DFT results

With DFT (r2SCAN), we obtain for Ti substituting for Ta (site 3 of 3) in HfTa5C6 (C2/m) (1 in 15) an a-axis length of 5.494 Å, a cell length b of 9.501 Å, a lattice constant c of 5.489 Å, an average of the 6 shortest interatomic distances from the doping site of 2.221 Å and a relative change in volume per atom of -0.386 %. With rev-vdW-DF2, we obtain for Sb6S2Se3Te4 (P1) an a-axis length of 4.141 Å, a cell length b of 10.02 Å and a lattice constant c of 10.92 Å. With DFT (r2SCAN), we obtain for CrRh₆Ga (No. 123) an a-axis length of 3.786 Å and a lattice constant c of 7.591 Å. Calculations on lead-site lithium (site 2 of 3) in Pb₃SnS₄ (No. 11) (1 in 12) with DFT (r2SCAN) yield an a-axis length of 7.213 Å, a cell length b of 4.164 Å, a lattice constant c of 13.80 Å, an average of the 6 shortest interatomic distances from the doping site of 2.877 Å and a relative change in volume per atom of -3.698 %. Calculations on CaZn (P63/mmc) with DFT (r2SCAN) (remark: doubtful: the k-mesh, or the interpolation on it, may be too coarse) yield an a-axis length of 4.325 Å and a lattice constant c of 14.30 Å. Calculations on Ta₂FeIr₂NiZn₂ (No. 115) with DFT-PBEsol yield an a-axis length of 3.995 Å and a lattice constant c of 6.876 Å. Calculations on tantalum-site niobium (site 1 of 2) in TaWMoP₃ (No. 187) (1 in 6) with DFT (r2SCAN) yield an a-axis length of 3.257 Å, a lattice constant c of 19.43 Å, an average of the 6 shortest interatomic distances from the doping site of 2.525 Å and a relative change in volume per atom of 0.061 %. With DFT-PBEsol, we obtain for Al substituting for Ni in BaNiO3 (P63mc) (1 in 6) an a-axis length of 5.588 Å, a lattice constant c of 4.785 Å, an average of the 6 shortest interatomic distances from the doping site of 1.910 Å and a relative change in volume per atom of -0.092 %. Calculations on Pb6SnTe7 (R-3) with DFT (r2SCAN) yield an a-axis length of 12.18 Å and a lattice constant c of 11.34 Å. With DFT (r2SCAN), we obtain for Li substituting for Mg in MgZrN2 (Pnma) (1 in 8) an a-axis length of 6.437 Å, a cell length b of 4.434 Å, a lattice constant c of 7.443 Å, an average of the 5 shortest interatomic distances from the doping site of 2.264 Å and a relative change in volume per atom of -0.018 %. With DFT (r2SCAN), we obtain for tin-site arsenic (site 2 of 6) in Sn₃GeSi₂ (No. 8) (1 in 18) an a-axis length of 14.06 Å, a cell length b of 4.277 Å, a lattice constant c of 12.11 Å, an average of the 4 shortest interatomic distances from the doping site of 2.535 Å and a relative change in volume per atom of -0.385 %. Calculations on a 2D sheet of Hf₂S₃Te with DFT (r2SCAN) yield an a-axis length of 3.734 Å, a cell length b of 6.449 Å and a vertical distance between the top and bottom atoms of 3.281 Å. Calculations on scandium-site zirconium (11-fold site) in Sc₄Pt₂Zn (No. 166) (1 in 16) with DFT (r2SCAN) yield an a-axis length of 4.617 Å, a lattice constant c of 22.44 Å, an average of the 11 shortest interatomic distances from the doping site of 3.045 Å and a relative change in volume per atom of 0.339 %. With DFT (r2SCAN), we obtain for magnesium-site aluminum in MgZn₂O₃ (No. 20) (1 in 8) an a-axis length of 4.537 Å, a cell length b of 13.69 Å, a lattice constant c of 4.561 Å, an average of the 4 shortest interatomic distances from the doping site of 1.791 Å and a relative change in volume per atom of -0.012 %. Calculations on CaMoSiO5 (C2/c) with DFT (r2SCAN) yield an a-axis length of 6.662 Å, a cell length b of 8.799 Å and a lattice constant c of 7.218 Å. When NaMnCl3 (R-3) is measured, a = 6.591, c = 18.627 Å (ilmenite type, single crystal, single-crystal X-ray diffraction) and the density is 2.62 g/cm³ (ilmenite type, 293 K, immersion in toluene). Calculations on ilmenite-type NaMnCl₃ with DFT-PBEsol yield an a-axis length of 6.523 Å, a lattice constant c of 18.50 Å, a ρ_calc of 2.693 g/cm3, an average nearest-neighbour interatomic distance of 2.534 Å and an average distance between Na and its 6 nearest neighbours of 2.801 Å.